Simulation summary

BaYPb in P4/nmm | GGA-PBE | net moment: 0.00 μB per atom
tetragonal IrZr<sub>2</sub> in No. 139 | GGA-PBE | net moment: 0.00 μB per atom
Pt5AgP in P4/mmm | r2SCAN+rVV10 | net moment: 0.00 μB per atom
NaYTe2 in R-3m | r2SCAN meta-GGA | net moment: 0.00 μB per atom
B1 ThC | r2SCAN meta-GGA | net moment: 0.00 μB per atom
K2TiS3 in C2/c | r2SCAN+rVV10 | net moment: 0.00 μB per atom
orthorhombic Al<sub>6</sub>SrBa in No. 38 | r2SCAN meta-GGA | net moment: 0.00 μB per atom
tetragonal Zr<sub>2</sub>As<sub>3</sub>Se in No. 129 | r2SCAN meta-GGA | net moment: 0.00 μB per atom
orthorhombic Al<sub>12</sub>Pd in No. 65 | r2SCAN meta-GGA | net moment: 0.00 μB per atom
TlZr<sub>2</sub>N MAX phase | r2SCAN+rVV10 | net moment: 0.00 μB per atom
LaPdSb2 in P4/nmm | r2SCAN meta-GGA | net moment: 0.00 μB per atom
triclinic Sb<sub>2</sub>Te<sub>5</sub>O<sub>16</sub>F<sub>8</sub> in No. 2 | HSE06+D3 | net moment: 0.00 μB per atom
ZrP in Fm-3m | GGA-PBE | net moment: 0.00 μB per atom
monoclinic WLiCsO<sub>4</sub> in No. 14 | r2SCAN meta-GGA | net moment: 0.00 μB per atom
spinel CdY<sub>2</sub>Se<sub>4</sub> | r2SCAN+rVV10 | net moment: 0.00 μB per atom
rhombohedral GaYSe<sub>2</sub> in No. 166 | r2SCAN meta-GGA | net moment: 0.00 μB per atom
delta-AuSn in P63/mmc | GGA-PBE | net moment: 0.00 μB per atom
tetragonal Sn<sub>3</sub>Pd<sub>2</sub>Ni<sub>10</sub>Te<sub>2</sub> in No. 107 | r2SCAN meta-GGA | net moment: 0.00 μB per atom
Ba2PbZrO6 in Fm-3m | r2SCAN meta-GGA | net moment: 0.00 μB per atom
Na3AuS2 in R-3c | r2SCAN meta-GGA | net moment: 0.00 μB per atom
Co2Al9 in P21/c | r2SCAN meta-GGA | net moment: 0.00 μB per atom
monoclinic PtTe<sub>5</sub> in No. 10 | r2SCAN+D4 | net moment: 0.00 μB per atom
rock-salt YO | GGA-PBE | net moment: 0.00 μB per atom
tetragonal Fe<sub>2</sub>PrBaSi<sub>6</sub> in No. 99 | r2SCAN meta-GGA (remark: 4f moments left out; the magnetic order is undecided) | net moment: 0.24 μB per atom
rhombohedral Cr<sub>2</sub>Li<sub>2</sub>CO<sub>2</sub> in No. 166 | r2SCAN meta-GGA | net moment: 0.00 μB per atom
hexagonal Th<sub>5</sub>La<sub>2</sub>Si<sub>12</sub> in No. 191 | r2SCAN+rVV10 | net moment: 0.00 μB per atom
rhombohedral CuYTe<sub>2</sub> in No. 166 | r2SCAN meta-GGA | net moment: 0.00 μB per atom
BaLuScTe4 in Pnma | r2SCAN+rVV10 | net moment: 0.00 μB per atom
LiYTe2 in I41/amd | r2SCAN+rVV10 | net moment: 0.00 μB per atom
orthorhombic ThTeSe<sub>4</sub> in No. 36 | optB86b-vdW | net moment: 0.00 μB per atom
trigonal Rb<sub>2</sub>SiF<sub>6</sub> in No. 164 | r2SCAN meta-GGA | net moment: 0.00 μB per atom
Ce2CoGe in Amm2 | r2SCAN meta-GGA | net moment: 0.00 μB per atom